DFT results

revTPSS run on SnSi2O6 (space group C2) finished: volume = 14.4 Å³/atom